Simulation summary

[r2SCAN] Co2MnFeS4 in I-4, neutral Va(S), S-rich: defect formation energy = 4.17 eV
[r2SCAN] Si39C41 in C2, neutral Va(Si), Si-rich: defect formation energy = 4.76 eV
[r2SCAN] ordered CaHf0.5Ti0.5O3 in R3, neutral Va(O), O-rich: defect formation energy = 6.58 eV
[r2SCAN+rVV10] Sr6Mg2As2Te5 in R-3m, neutral Va(Te), Te-rich: defect formation energy = 4.59 eV
[r2SCAN] cubic perovskite BaMoO3 in Pm-3m, neutral Va(O), O-rich: defect formation energy = 5.76 eV
[r2SCAN] NbO(AsO4) in Pna2_1, neutral Va(O), O-rich: defect formation energy = 2.01 eV
[r2SCAN] Zr5C4N in R-3m, neutral Va(N), N-rich: defect formation energy = 3.28 eV
[r2SCAN+rVV10] Na2LiBiO4 in P4_2/mnm, neutral Va(O), O-rich: defect formation energy = 1.70 eV
[r2SCAN] Si7B5C7 in Cm, neutral Si vacancy, Si-rich: defect formation energy = 6.13 eV
[r2SCAN+U] Mg2Ni2Ta2O9 in P-3c1, neutral Va(O), O-rich: defect formation energy = 6.39 eV
[r2SCAN] CePt8 in I4/mmm, neutral Va(Pt), Pt-rich: defect formation energy = 0.39 eV
[r2SCAN] Zr2ZnN in P6_3/mmc, neutral Va(N), N-rich: defect formation energy = 4.62 eV
[r2SCAN] CdSnS2 in Pnma, neutral Cd vacancy, Cd-rich: defect formation energy = 2.98 eV
[r2SCAN] TlAgMgCdSe4 in P222_1, neutral Va(Tl), Tl-rich: defect formation energy = 2.67 eV
[r2SCAN] mercury titanate in R-3c, neutral Va(O), O-rich: defect formation energy = 2.67 eV
[r2SCAN] BaCoIrAs2 in P4/nmm, neutral Va(Ba), Ba-rich: defect formation energy = 2.60 eV
[r2SCAN] FeCoPt in Imm2, neutral Va(Fe), Fe-rich: defect formation energy = 1.90 eV
[r2SCAN+U] Na2FeAlO4 in I-4, neutral O vacancy, O-rich: defect formation energy = 5.95 eV
[r2SCAN] BaLaCuS3 in Pnma, neutral Va(S), S-rich: defect formation energy = 3.95 eV
[r2SCAN] ScTi5N3 in Imma, neutral N vacancy, N-rich: defect formation energy = 4.76 eV
[r2SCAN] Mg2Ni3Pt in P6_3/mmc, neutral Va(Mg), Mg-rich: defect formation energy = 2.40 eV
[r2SCAN+rVV10] ordered Ba0.2Ca0.8Te in R-3m, neutral Va(Te), Te-rich: defect formation energy = 4.62 eV
[r2SCAN+rVV10] La2IrSi3 in P6/mmm, neutral Va(La), La-rich: defect formation energy = 5.03 eV
[r2SCAN] RbAlTi3O8 in Cm, neutral Va(O), O-rich: defect formation energy = 5.09 eV